Q: What does mBEEF give for the (100) surface of ordered Cs0.6Rb0.4I [C2/m] (22.9 Å thick film)?
A: The electron affinity (EA) is 1.75 eV.

Q: What does LDA give for the (110) surface of GeTe2 [I-42d] (8.2 Å film)?
A: The electron affinity (EA) is 4.31 eV.

Task: estimate the HSE12 result for the (11-20) surface of InAl2BAs4 [R3m] (3.9 Å thick film).
Answer: electron affinity (EA) 3.40 eV

Q: What does LDA give for a (010) surface slab of Pb3Sn2Se5 (film thickness ~9 Å, {100}-oriented with respect to the parent cubic axes)?
A: The electron affinity (EA) is 3.94 eV.

Task: estimate the r2SCAN+D3(BJ) result for a 2D form of HfSeTe [C2/m] (2 layers thick).
Answer: electron affinity (EA) 4.85 eV

Task: estimate the PBEsol result for the (010) surface of RbAu2PSe4 [I222] (12.0 Å thick film).
Answer: electron affinity (EA) 3.67 eV

Q: What does r2SCAN give for the (11-20) surface of Cs2K2HgSb2 [R-3m] (15.2 Å thick film)?
A: The electron affinity (EA) is 2.00 eV.

Task: estimate the r2SCAN result for the (100) surface of Sr4SbTe2Cl [I4/mmm] (6.5 Å thick film).
Answer: electron affinity (EA) 2.22 eV

Q: What does r2SCAN give for the (010) surface of In3GaNAs3 [Cm] (4.0 Å thick film)?
A: The electron affinity (EA) is 3.59 eV.

Q: What does HSE12 give for the (010) surface of Cd2HgSeTe2 [Cmc21] (3.9 Å film)?
A: The electron affinity (EA) is 3.46 eV.

Task: estimate the PBEsol result for the (100) surface of RaI4 [P-1] (5.8 Å film).
Answer: electron affinity (EA) 4.26 eV

Task: estimate the HLE16 result for the (010) surface of Y4N2Te3 [C2/m] (6.1 Å film).
Answer: electron affinity (EA) 3.97 eV

Task: estimate the HISS result for a 2D form of MnCr2O8 [P-3] (2 layers thick).
Answer: electron affinity (EA) 7.06 eV

Q: What does PBEsol+D3 give for the (11-20) surface of Ca2LuSbO6 [R-3] (8.6 Å film)?
A: The electron affinity (EA) is 3.34 eV.

Task: estimate the r2SCAN result for the (110) surface of RbHgF2Br [P21/m] (11.7 Å thick film).
Answer: electron affinity (EA) 4.07 eV

Task: estimate the PBEsol result for the (110) surface of LuTaO4 [C2/m] (11.3 Å thick film).
Answer: electron affinity (EA) 2.59 eV

Task: estimate the PBEsol result for the (110) surface of LaSO [Cmce] (8.0 Å thick film).
Answer: electron affinity (EA) 1.75 eV

Task: estimate the HISS result for the (11-20) surface of YSeF [P63/mmc] (5.9 Å thick film).
Answer: electron affinity (EA) 3.22 eV

Q: What does vdW-DF3-opt2 give for the (010) surface of In2AlSb3 [Imm2] (13.5 Å thick film)?
A: The electron affinity (EA) is 4.08 eV.

Q: What does r2SCAN give for the (11-20) surface of LaPbSbO6 [P312] (5.5 Å thick film)?
A: The electron affinity (EA) is 5.10 eV.

Task: estimate the HSE06 result for the (11-20) surface of In2Al2AsSb3 [P3m1] (8.8 Å thick film).
Answer: electron affinity (EA) 3.62 eV

Task: estimate the HSE06 result for the (11-20) surface of Cs2K2CdP2 [R-3m] (8.6 Å film).
Answer: electron affinity (EA) 2.02 eV

Task: estimate the PBEsol result for the (11-20) surface of Ca2NH [R-3m] (7.1 Å thick film).
Answer: electron affinity (EA) 1.51 eV

Q: What does r2SCAN give for a 2D form of CoO8Cl2?
A: The electron affinity (EA) is 5.86 eV.

Q: What does HSE06 give for the (100) surface of HfWS4 [P21] (11.3 Å film)?
A: The electron affinity (EA) is 5.06 eV.

Task: estimate the r2SCAN result for the (100) surface of Tl2MnSnTe4 [I-42m] (12.6 Å thick film) (remark: not the ground state).
Answer: electron affinity (EA) 4.54 eV

Q: What does HSE06 give for the (110) surface of Cs3BP2 [C2/c] (6.6 Å thick film)?
A: The electron affinity (EA) is 1.10 eV.

Task: estimate the BEEF-vdW result for the (11-20) surface of AlBNP [P3m1] (9.5 Å film).
Answer: electron affinity (EA) 3.58 eV

Q: What does HSE06 give for the (100) surface of ordered Sc0.2In0.8N [I4/m] (14.6 Å thick film)?
A: The electron affinity (EA) is 3.92 eV.

Task: estimate the r2SCAN result for the (010) surface of In3Ga2P3Sb2 [Cm] (6.3 Å thick film).
Answer: electron affinity (EA) 4.60 eV

Task: estimate the HSEsol result for the (100) surface of AgCuIn2Se4 [I-42m] (5.9 Å thick film).
Answer: electron affinity (EA) 4.82 eV

Q: What does HSE12+SOC give for a 2D form of ZnSbI [Cmcm] (2 layers thick)?
A: The electron affinity (EA) is 3.80 eV.